First-principles data

formula	case	functional	remark	result
amorphous SiO2 with 4.1 OH per nm²	surface O atom (bonded to Si, and to In of the adsorbate; 1.6 Å below the adsorbate-free surface's top heavy atom) beside the adsorbed product of the step O-H* + (O)2InMe* → (O)3In* + CH4 (earlier: InMe3 binds at O-H and loses Me as CH4, then the grafted group loses Me as CH4 to another O-H), coverage 0.69 per nm²	HSE06 ΔSCF on r2SCAN+rVV10 geometries	its lab check passed, but had no case like this; one small patch, and a learned potential made the glass; the surface is metastable, as it has a lower form; the product may have lower forms	core-level O 1s binding energy (from the vacuum level of the adsorbate-free surface, calibrated to one measured line) 536.70 eV; core-level O 1s binding-energy shift (relative to the substrate's own line) -1.47 eV
adsorbate-free Cu (111) facet	O atom (bonded to N, and to Cu of the surface; one of 2 alike) of intact adsorbed NO2, areal coverage of 1.14 per square nanometer	PBEsol ΔSCF on r2SCAN+rVV10 geometries	-	core-level O 1s binding energy (from the Fermi level, calibrated to one measured line) 531.69 eV
Mo(110) with one threefold-site O atom per two top-layer Mo atoms (2×1 periodicity)	O atom (bonded to C and Si, and to Mo of the surface) of intact adsorbed SiMe3(OMe), areal coverage of 0.89 per square nanometer	r2SCAN ΔSCF on r2SCAN+rVV10 geometries	its lab check passed, but had no case like this; at best metastable, as a reacted form is lower	core-level O 1s binding energy (from the Fermi level, calibrated to one measured line) 532.60 eV
hydroxylated m-HfO2(-111) with terminal and bridging OH coverages of 2.3 and 2.3 nm⁻²	surface O atom (bonded to 2 H and Hf; donating an H bond to O; 0.2 Å above the adsorbate-free surface's top heavy atom) beside intact adsorbed (3-aminopropyl)triethoxysilane, areal coverage of 0.76 per square nanometer	r2SCAN ΔSCF on r2SCAN+rVV10 geometries	its lab check passed, but had no case like this; partly dissociated, with a bond stretched by over 18%; a bond of the surface opens	core-level O 1s binding energy (from the vacuum level of the adsorbate-free surface, calibrated to one measured line) 538.98 eV; core-level O 1s binding-energy shift (relative to the substrate's own line) 3.78 eV; initial-state part of the O 1s shift (relative to the substrate's own line) 1.96 eV; final-state (screening) part of the O 1s shift (relative to the substrate's own line) 1.82 eV
OH-terminated m-ZrO2(-111) (4.5 bridging OH nm⁻²)	surface O atom (bonded to Zr, and to Zr of the adsorbate; accepting an H bond from O; 0.4 Å above the adsorbate-free surface's top heavy atom) beside the adsorbed product of the step O-Zr(NEtMe)3* + H2O → O-Zr(NEtMe)2(OH)* + HNEtMe (earlier: Zr(NEtMe)4 binds at O-H and loses NEtMe as HNEtMe), areal coverage of 0.75 per square nanometer	r2SCAN ΔSCF on r2SCAN+rVV10 geometries	its lab check passed, but had no case like this; the product may have lower forms	core-level O 1s binding energy (from the vacuum level of the adsorbate-free surface, calibrated to one measured line) 534.47 eV; core-level O 1s binding-energy shift (relative to the substrate's own line) -0.19 eV; initial-state part of the O 1s shift (relative to the substrate's own line) -0.19 eV; final-state (screening) part of the O 1s shift (relative to the substrate's own line) 0.00 eV
bare CoSi2(111), ending in a Si-Co-Si trilayer	O atom (bonded to 3 Si of the surface) of reacted O3 (split into 2 × O (on Si) and O (on Co and Si)), coverage 0.91 per nm²	RPBE ΔSCF on r2SCAN+rVV10 geometries	its lab check passed, but had no case like this; other products may be lower	core-level O 1s binding energy (from the Fermi level, calibrated to one measured line) 531.24 eV
ZnO(0001) (wurtzite, hydroxylated, 5.6 bridging OH/nm²)	surface O atom (bonded to H and 2 Zn; donating an H bond to O; 0.2 Å above the adsorbate-free surface's top heavy atom; one of 2 alike) beside the adsorbed product of the step OH* + MeSO3H → O3SMe* + H2O, areal coverage of 0.92 per square nanometer	PBEsol ΔSCF on r2SCAN+rVV10 geometries	its lab check passed, but had no case like this; the slab has an unscreened polarization field; the slab's own field lowers the top's lines by roughly 0.2 eV against the substrate's; the product may have lower forms	core-level O 1s binding energy (from the vacuum level of the adsorbate-free surface, calibrated to one measured line) 533.96 eV; core-level O 1s binding-energy shift (relative to the substrate's own line) 0.43 eV
clean a-InGaZnO4 slab	surface O atom (bonded to H, Ga and In; level with the adsorbate-free surface's top heavy atom) beside reacted HCOOH (split into CHO2 (on In and Zn) and H (on O)), areal coverage of 0.86 per square nanometer	r2SCAN ΔSCF on r2SCAN+rVV10 geometries	its lab check passed, but had no case like this; one small patch, and a learned potential made the glass; other products may be lower	core-level O 1s binding energy (from the vacuum level of the adsorbate-free surface, calibrated to one measured line) 538.67 eV; core-level O 1s binding-energy shift (relative to the substrate's own line) 2.64 eV; initial-state part of the O 1s shift (relative to the substrate's own line) 1.43 eV; final-state (screening) part of the O 1s shift (relative to the substrate's own line) 1.21 eV
hydroxylated α-Al2O3(0001), with 15.3 bridging OH per nm²	surface O atom (bonded to H and 2 Al, and to Al of the adsorbate; donating 2 H bonds to O; 0.2 Å above the adsorbate-free surface's top heavy atom) beside intact adsorbed AlMe3, coverage 0.73 per nm²	r2SCAN ΔSCF on r2SCAN+rVV10 geometries	its lab check passed, but had no case like this	core-level O 1s binding energy (from the vacuum level of the adsorbate-free surface, calibrated to one measured line) 536.41 eV; core-level O 1s binding-energy shift (relative to the substrate's own line) 2.17 eV; initial-state part of the O 1s shift (relative to the substrate's own line) 1.71 eV; final-state (screening) part of the O 1s shift (relative to the substrate's own line) 0.46 eV
bixbyite In2O3 exposing an adsorbate-free (111) plane	surface O atom (bonded to H and 3 In; 0.1 Å above the adsorbate-free surface's top heavy atom) beside reacted acetic acid (split into C2H3O2 (on In) and H (on O)), areal coverage of 0.56 per square nanometer	PBEsol ΔSCF on r2SCAN+rVV10 geometries	other products may be lower	core-level O 1s binding energy (from the vacuum level of the adsorbate-free surface, calibrated to one measured line) 537.15 eV; core-level O 1s binding-energy shift (relative to the substrate's own line) 2.04 eV
bare MgO(100)	O atom (bonded to Mo, and to Mg of the surface; O-Mo 1.72 Å, O-surface Mg 2.13 Å) of intact adsorbed MoO2Cl2, coverage 0.71 per nm²	HSE06 ΔSCF on r2SCAN+rVV10 geometries	its lab check passed, but had no case like this; a bond of the surface opens; less sure, as electrons probably drifted into a level that the hole pulls down	core-level O 1s binding energy (from the vacuum level of the adsorbate-free surface, calibrated to one measured line) 535.37 eV; core-level O 1s binding-energy shift (relative to the substrate's own line) 1.68 eV
adsorbate-free Ir (111) facet	O atom (in CHO; bonded to C, and to Ir of the surface) of reacted HCHO (split into CHO (on Ir) and H (on Ir)), areal coverage of 0.98 per square nanometer	PBEsol ΔSCF on r2SCAN+rVV10 geometries	other products may be lower	core-level O 1s binding energy (from the Fermi level, calibrated to one measured line) 531.16 eV